[r2SCAN shifted to the HSE06 gap] K₂NaPaO₄ (P2/m): refractive index at 589 nm (at 52° from a) = 1.70, refractive index at 589 nm (along b) = 1.79, refractive index at 589 nm (at 35° from c) = 1.83
[r2SCAN+rVV10 shifted to the HSE06 gap] CsPuSnTe3 (P21/m): refractive index at 589 nm (at 8° from c) = 2.73, refractive index at 589 nm (nearly perpendicular to the bc plane) = 3.05, refractive index at 589 nm (along b) = 4.11